Calculated properties

At the CCSD(T)//ωB97X-D3(BJ) level, the gas-phase DEA pathway from HfCl2(NH2) to the fragment anion NH2⁻ and its neutral counterpart HfCl2 (remark: not checked against measurements; spin-contaminated) shows an Eth (thermochemical, 0 K) of 3.76 eV.

At the r²SCAN level, V_O–H complex with a single H in low-density a-InGaZnO4 (density 4.75 g/cm³) (charge state +1, H–In bond lengths 1.83, 2.16 and 2.21 Å, nearest H–O distance 2.55 Å) (remark: a learned potential made the glass; this method's wavenumbers just missed their lab check) shows a top harmonic frequency among the H vibrations of 1503 cm⁻¹ and a H Bader charge of -0.47 e.

According to ωB97X-D3(BJ), gaseous CFBr2I (name: dibromofluoroiodomethane) has a zero-point energy EZP of 0.256 eV, an ω_min (harmonic) of 129 cm⁻¹ and a largest harmonic wavenumber of 1098 cm⁻¹.

At the r2SCAN on r2SCAN+rVV10 geometries level, one CO2 molecule in amorphous SiO2 of low density (remark: not checked against measurements; the glass is a bond-switching model; in some cells what the saddle joins is unconfirmed, or a lower path may be missing, or the top is approximate, as no saddle converged, or one of the path's saddles is unconfirmed, so the barrier may be too low) shows a permeation energy barrier ΔE_perm (top of the easiest pathway through the glass, with the free gas as zero), median value for 5 cells of -0.01 eV and a median diffusion barrier over 5 cells (highest point on the lowest-barrier path through the glass, relative to the lowest-energy site) of 0.22 eV.

At the HSE06 level, silicon-site yttrium (Y_Si) in 4H-carborundum (P63mc, #186) (lattice site of multiplicity 2 and Wyckoff letter a, bonded to 4 C, bond lengths averaging 1.88 Å) (remark: not checked against measurements) shows a zero-phonon line for electron capture in charge state 0 of 2.34 eV, a lattice relaxation energy for electron capture by the 0 charge state of 0.51 eV, an average phonon energy for electron capture in charge state 0 of 77 meV, a lower limit on the Huang–Rhys factor for electron capture by a center of charge 0 of 6.6, a classical electron capture barrier for charge state 0 of 1.66 eV and a peak photon energy emitted if electron capture by the 0 charge state is radiative of 1.84 eV.

At the LC-ωPBE-D3(BJ)/SMD//B3LYP-D4 level, the reaction in water in which HF, acting with acetic acid, cleaves the Si–O bond of a Si(OH)2F-OSi(OH)3 cluster used to model SiO2 (associative reaction path, 1 M etchant as a preformed complex, 3 added explicit waters) (remark: this method missed its lab check) shows a relative Gibbs energy of the pre-reactive complex (25 °C, separated reactants as zero) of 11.3 kJ mol⁻¹, a Gibbs free energy of the first transition state (Si-F bond formation) relative to the separated reactants at 25 °C of 30.6 kJ mol⁻¹, a free energy of intermediate 1 (adduct) at 25 °C with respect to the separated reactants of 15.8 kJ mol⁻¹, a Gibbs energy ΔG at 25 °C of transition state 2 (2 hydrogen transfers) referenced to infinitely separated reactants of 36.3 kJ mol⁻¹, a second-intermediate free energy referenced to the free reactants (adduct, 25 °C) of 34.1 kJ mol⁻¹ and a Gibbs energy ΔG of the Si–O bond-breaking transition state TS3 at 25 °C referenced to infinitely separated reactants of 41.4 kJ mol⁻¹.

According to r²SCAN, a zirconium-site vacancy (V_Zr) in baddeleyite (zirconium oxide) (spin magnetic moments of 0 and 1 μB in charge states 0 and -1, respectively) (remark: a lower electronic state was found; such values missed their lab check) has a lattice relaxation energy in charge state 0, starting from the relaxed structure of charge state -1 of 1.58 eV.

At the HSE06 level, the O-site N dopant in amorphous InGaZnO (In/Ga/Zn = 2/1/1) (O site originally coordinated by two Ga (1.86, 1.90 Å) and one In (2.05 Å), Fermi level at the CBM, referenced to ½N2 and ½O2) (remark: a learned potential made the glass; not checked against measurements, and a related check on crystals missed; a single hole may be bound too weakly; one site in one model) shows a ΔEf (charge 0) of 4.37 eV.

According to RPBE on rescaled r2SCAN geometries, Br trapped at a vacancy of Al in CuAl2 (I4/mcm) (Br next to 6 Al and 4 Cu) (remark: not checked against measurements; the small cell strains the interstitial, raising its energy) has a binding energy of interstitial bromine to the vacancy excluding ZPE (positive for attraction) of 1.86 eV and a vacancy trap binding energy for the bromine interstitial (attraction positive, r2SCAN ZPVE included) of 1.86 eV.

At the harmonic transition-state theory on RPBE//rev-vdW-DF2 level, the reaction Ir(C2H4)(acac)* → Ir(C2H4)* + acac* on Ir(211) (acac: acetylacetonate) shows a log10(kf/s⁻¹) at 200 °C of 9.7, a log10(kf/s⁻¹) at 300 °C of 10.2, a log10(kf/s⁻¹) at 400 °C of 10.5 and a log10 kb (s⁻¹ per site, unit coverages) at 300 °C of 2.2.

At the PBEsol level, Zn on Ti's site in C54 TiSi2 (Fddd) (remark: not checked against measurements) shows a lowest principal elastic dipole moment (positive sign: defect expands the lattice) of -1.6 eV, an intermediate principal elastic dipole component (sign convention: positive = expansive) of 2.1 eV and a P1 (elastic dipole principal values ordered P1 ≥ P2 ≥ P3, positive for dilatation of the crystal) of 4.7 eV.

At the ωB97M-V//ωB97X-D3(BJ) level, the gas-phase dissociation Mo(CO)2(CNMe)⁻ → Mo(CO)2⁻ + CNMe (CNMe: methyl isocyanide) (remark: not checked against measurements) shows a dissociation energy D_0 of 1.99 eV.